compound  symmetry  system  theory  remark  result  experimental value
ReW3La3SrN12  R3  neutral vacancy on the N sublattice (V(N)), under nitrogen-rich conditions  r2SCAN meta-GGA  -  energy of formation 0.65 eV  -
Hf2N2Se  P-3m1  -  the study of doping limits (r2SCAN, against HSE06's band edges)  -  lowest Fermi level attainable by p-type doping, referenced to the VBM -0.13 eV; n-type doping limit below the conduction band minimum -1.00 eV  -
(10-10)-oriented BN surface  P6_3mc  -  r2SCAN+rVV10  -  ionization potential 5.83 eV  -
Ga5Zn22Ni28Na  C2/m  -  r2SCAN meta-GGA  -  ΔEf -0.25 eV per atom  -
BeCu2SiSe4  I-42m  -  r2SCAN+rVV10  -  mass per unit volume 5.12 g/cm3; cohesive energy of the solid 3.94 eV per atom  -
(130)-oriented Pt5Mg2 surface  Ibam  -  PET-MAD  -  E_ads(H2O, molecular) (MLIP energies and geometries) -1.01 eV  -
CeZrC2  R-3m  -  r2SCAN meta-GGA  -  cell volume per atom 15.2 A^3/atom  -
Ga3BN4  Cm  (010) surface  r2SCAN meta-GGA  -  ionization potential 5.63 eV  -
rhombohedral GeSe  -  -  r2SCAN+rVV10  -  static dielectric constant for point-charge screening 56.8  -
Sc2PbS4  Cmcm  -  r2SCAN meta-GGA  -  modulus of rigidity 36 GPa; Young's modulus 92 GPa  -
CuCo7TeO32S7  P1  -  r2SCAN+U  -  K0 76 GPa  -
Al24Pt9Y4  C2/m  -  r2SCAN meta-GGA  -  magnetic moment per atom 0.00 Bohr magnetons per atom  -
Hf3Y2  Pbcm  -  r2SCAN meta-GGA  the magnetic order is undecided  magnetic moment per atom 0.03 Bohr magnetons per atom  -
Pd7B4  P2_1/c  -  r2SCAN meta-GGA  -  ΔEf -0.22 eV per atom  -
(01-12)-oriented NdSr2N2Cl surface  P-3m1  -  r2SCAN+rVV10  4f levels left out  ionization potential (semilocal DFT) 3.00 eV; electron affinity at the semilocal level 1.68 eV  -
Fe2GaTe  P-62m  -  r2SCAN meta-GGA  -  cell volume per atom 20.6 A^3/atom  -
TaNaTeO6  P312  -  HSE06 hybrid DFT  -  ΔEf -1.89 eV per atom  -
CoMo3Ge8  C2/m  -  r2SCAN meta-GGA  the magnetic order is undecided  largest atomic magnetic moment 1.48 μ_B; saturation magnetic polarisation Js 0.00 T; unsigned degree of spin polarisation at EF 0.00 %; ferromagnetic stabilization energy relative to the lowest competing magnetic order -3 meV per magnetic atom  -
(001)-oriented CoTbGe2 surface  Cmcm  spin polarisation off  r2SCAN meta-GGA  -  electron work function 4.20 eV  -
InGa3Se5  P1  (11-2) surface  r2SCAN+rVV10  -  specific surface energy 0.45 J/m^2  -
Sr5NaGeSe5  P2  -  HSE06 hybrid DFT  -  computed Eg 0.45 eV  -
Na2H4TeO6  C2/m  -  r2SCAN+rVV10  -  K0 45 GPa  -
Zn3Ni8Si13  R-3  -  r2SCAN meta-GGA  -  mass per unit volume 5.43 g/cm3; formation energy with respect to competing phases 11 meV per atom; cohesive energy of the solid 4.62 eV per atom; electronic density of states at the Fermi level N(EF) 0.26 per eV per atom  -
Si7C3O2N4  Cmc21  -  r2SCAN meta-GGA  -  ΔEf -1.15 eV per atom  -
SrO2  C2/c  -  HSEsol  -  computed Eg (direct) 5.48 eV; mass per unit volume 4.67 g/cm3; formation energy with respect to competing phases -110 meV per atom  SrO2 (I4/mmm): density 4.78 g/cm³
Bi4CuNiMg2Y2  R3m  -  HSE06+D3  -  computed Eg 0.00 eV  -
Cd7Sb2Te4  C2/c  -  r2SCAN+rVV10  -  magnetic moment per atom 0.00 Bohr magnetons per atom  -
LiBi3O3SICl  P21/m  -  HSE06 hybrid DFT  -  computed Eg 1.60 eV  -
(01-14)-oriented SnCa5Te6 surface  P-3m1  -  r2SCAN+rVV10  -  specific surface energy 0.43 J/m^2  -
HgAg2GeS4  I-42m  -  r2SCAN meta-GGA  -  computed Eg (direct) 0.53 eV  -
Pt8Ba3Rb  R3m  -  r2SCAN meta-GGA  -  magnetic moment per atom 0.00 Bohr magnetons per atom  -
Ag3Si5As6  I-43m  -  r2SCAN+rVV10  -  cell volume per atom 20.5 A^3/atom  -